Computed values

When Y2ON (C2/c) is calculated with DFT (r2SCAN), the unscreened Drude plasma frequency ħω_p is 5.54 eV, the minimum unscreened ħω_p over polarizations is 5.16 eV, the lowest volume plasmon energy E_p is 2.68 eV, the energy width of the transparent range above the plasmon is 1.03 eV, the −ε_1/ε_2 at 633 nm is 5.8 and the solar absorptance α_s (opaque) is 23 %. When calcium bismuth fluoride (CaBi2F12) (P-1) is calculated with r²SCAN+rVV10, the ratio of bulk modulus to shear modulus is 2.09, the longitudinal elastic wave velocity (v_l) is 2.52 km s⁻¹, the transverse acoustic velocity is 1.36 km s⁻¹, the mean sound speed is 1.52 km s⁻¹, the Θ_D is 185 K and the lower limit of lattice thermal conductivity is 0.49 W/mK. We ran DFT (r2SCAN) on intermetallic CaSc2Zn6 (P6/mmm) and found that its color coordinate L* is 79, its colour parameter a* is 1, its yellowness (b*) is 15 and its metric chroma C*_ab is 15. When Ir5Sn6Bi (I4mm) is calculated with DFT (r2SCAN), the avg. Bader vol. (Ir) is 21.5 Å³, the avg. Bader vol. (Sn) is 18.8 Å³ and the avg. Bader vol. (Bi) is 23.8 Å³. We ran r²SCAN+rVV10 on C10H18CaO5 (P-1) and found that its energy spacing of the two uppermost valence bands is 0.01 eV. When half-Heusler HfIrBi (F-43m) is calculated with DFT (r2SCAN), the V/N is 22.0 A^3/atom. We ran DFT (r2SCAN) on Ag5Cl2F3 (C2/m) and found that its formation energy per atom is -0.95 eV atom⁻¹. When V2PtGe (P4/mmm) is calculated with DFT (r2SCAN), the free-carrier plasma frequency is 4.35 eV, the rms electron group velocity at E_F is 4.59 ×10⁵ m/s, the electrical resistivity times electron MFP is 13.4 ×10⁻¹⁶ Ω m², the minimum plasma frequency is 2.94 eV, the Drude plasma energy (maximum over directions) is 4.90 eV and the electrical resistivity times electron mean free path (ρ·λ) for transport along the best axis is 11.1 ×10⁻¹⁶ Ω m². We ran DFT (r2SCAN) on CuPdAsO6 (P-31c) and found that its 4p orbital population per As atom (occupied states) is 1.1, its As 4p-band center vs. E_F (occupied states) is -6.14 eV, its 2p orbital population per O atom (occupied states) is 4.9 and its O 2p-band center vs. E_F (occupied states) is -3.51 eV. We ran DFT (r2SCAN) on intermetallic MnCoIrSn (F-43m) and found that its μ_0M is 1.02 T and its spin polarization ratio at the Fermi level is 53 %. When zirconium aluminum silicide (Zr4AlSi) (I422) is calculated with DFT (r2SCAN), the interband ε_2 at 3 eV is 12 and the interband ε_2 at 5 eV is 7.7. We ran DFT (r2SCAN) on intermetallic ZrPdAu (I4mm) and found that its free-carrier plasma frequency is 4.38 eV, its rms electron group velocity at E_F is 5.89 ×10⁵ m/s, its electrical resistivity times electron MFP is 15.6 ×10⁻¹⁶ Ω m², its minimum plasma frequency is 4.03 eV, its Drude plasma energy (maximum over directions) is 4.55 eV and its electrical resistivity times electron mean free path (ρ·λ) for transport along the best axis is 15.0 ×10⁻¹⁶ Ω m². When LaGaF6 (R-3m) is calculated with DFT (r2SCAN), the nearest-neighbour bond length d(Ga–F) is 1.88 Å and the nearest-neighbour bond length d(La–F) is 2.58 Å. We ran DFT (r2SCAN) on Gd2Be2GeSi (P-6m2) and found that its unscreened Drude plasma frequency ħω_p is 3.75 eV, its minimum unscreened ħω_p over polarizations is 3.27 eV, its lowest volume plasmon energy E_p is 15.74 eV, its solar absorptance α_s (opaque) is 54 %, its daylight transmittance of a 10 nm film is 27 % and its spectral extent of optical hyperbolicity is 0.00 eV. We ran DFT (r2SCAN) on Mn2Co2GeSi (Pmc21) (remark: metallic, and in good metals electrons carry most of the heat) and found that its ratio of bulk modulus to shear modulus is 2.09, its longitudinal elastic wave velocity (v_l) is 6.07 km s⁻¹, its transverse acoustic velocity is 3.28 km s⁻¹, its mean sound speed is 3.66 km s⁻¹, its Θ_D is 470 K and its lower limit of lattice thermal conductivity is 1.3 W/mK. When intermetallic Pd4Bi3 (I4/mmm) is calculated with DFT (r2SCAN), the ρ × λ (worst axis) is 20.0 ×10⁻¹⁶ Ω m².